crystal & theory & remark & result \\
\hline
P63/mmc Hf(10-11) on P42/mnm SnO2(101) & r2SCAN+rVV10 with HSE06 band edges & this method failed a lab check: a barrier's change between two metals on one substrate & Schottky barrier to the conduction band -0.497 eV; Schottky barrier to the valence band 3.35 eV \\
Im-3m Li(110) on top of F-43m NiMnSb(110) & r2SCAN+rVV10 & - & work per unit area to separate the interface into two free surfaces 1.86 J m⁻²; shortest film–substrate distance 2.48 Å; work function of Li minus that of NiMnSb -1.14 eV \\
Fm-3m Ag(110)/Pn-3m Cu2O(110) interface, lattice match 2 & r2SCAN+rVV10 with HSE06 band edges & this method failed a lab check: a barrier's change between two metals on one substrate & Schottky barrier to the conduction band 0.993 eV; Schottky barrier to the valence band 0.959 eV \\
Fm-3m Pt(111) on Pmn21 Ag3AsS4(010) & r2SCAN+rVV10 with HSE06 band edges & this method failed a lab check: a barrier's change between two metals on one substrate & Schottky barrier to the conduction band 0.512 eV; Schottky barrier to the valence band 1.08 eV \\
P21/c Ba3P14(010) on I-42d CuInS2(110) & r2SCAN+rVV10 with HSE06 band edges & - & valence band offset (Ba3P14 relative to CuInS2) -1.14 eV; conduction band offset (Ba3P14 relative to CuInS2) 0.103 eV \\
Sr on CdTe(110) & r²SCAN & - & interface energy per unit area -3.77 J m⁻² \\
P6/mmm YSi2(10-11) on P41212 MgAs4(100) & r2SCAN+rVV10 with HSE06 band edges & this method failed a lab check: a barrier's change between two metals on one substrate & Schottky barrier to the conduction band 0.989 eV; Schottky barrier to the valence band 0.414 eV \\
Fm-3m Cu(110) on top of Cmc2_1 Sr2Nb2O7(010) & r2SCAN+rVV10 & this method failed a lab check: work of separation & work per unit area to separate the interface into two free surfaces 0.734 J m⁻² \\
In0.3125Al0.1875Ga0.5As0.625P0.375/Ga0.375In0.625As, (001) orientation, at the in-plane lattice constant of InP & HSE06 with spin–orbit coupling & - & conduction band offset (Ga0.375In0.625As relative to In0.3125Al0.1875Ga0.5As0.625P0.375) -0.527 eV; valence band offset (In0.3125Al0.1875Ga0.5As0.625P0.375 relative to Ga0.375In0.625As) -0.156 eV; calculated bandgap of In0.3125Al0.1875Ga0.5As0.625P0.375 1.22 eV; calculated bandgap of Ga0.375In0.625As 0.536 eV \\
C2/m BaBiO3(010) on Imma Zn2SnO4(100) [spinel (110)] & r2SCAN+rVV10 & - & work per unit area to separate the interface into two free surfaces 2.01 J m⁻²; shortest film–substrate distance 2.00 Å; interfacial dipole shift -0.933 eV \\
P4/nmm BiOI(001) on F-43m BP(100) & r2SCAN+rVV10 with HSE06 band edges & - & valence band offset (BiOI relative to BP) -1.12 eV; conduction band offset (BiOI relative to BP) -1.06 eV \\
Fm-3m ScS(100) on Cmc21 Bi2SiO5(110) & r2SCAN+rVV10 & this method failed a lab check: work of separation & work per unit area to separate the interface into two free surfaces 1.39 J m⁻² \\
Pm-3m CuAu3(100) on P4mm BaTiO3(100), fit 3 & r2SCAN+rVV10 & - & shortest film–substrate distance 2.07 Å; interfacial dipole shift 0.667 eV \\
P6_3/mmc Ta2AlC(0001) on top of F-43m BAs(110) & r2SCAN+rVV10 & this method failed a lab check: work of separation & work per unit area to separate the interface into two free surfaces 3.32 J m⁻² \\
Pnma LaCrO3(100) on Pnma SrSnO3(001) & r2SCAN+rVV10 with HSE06 band edges & - & valence band offset (LaCrO3 relative to SrSnO3) 1.14 eV; conduction band offset (LaCrO3 relative to SrSnO3) 1.98 eV \\
GaAs/In0.75Ga0.25As0.3125P0.6875, (001) orientation, at the in-plane lattice constant of GaAs & HSE06 with spin–orbit coupling & - & conduction band offset (In0.75Ga0.25As0.3125P0.6875 relative to GaAs) -0.211 eV; valence band offset (GaAs relative to In0.75Ga0.25As0.3125P0.6875) 0.124 eV; calculated bandgap of GaAs 1.30 eV; calculated bandgap of In0.75Ga0.25As0.3125P0.6875 1.22 eV \\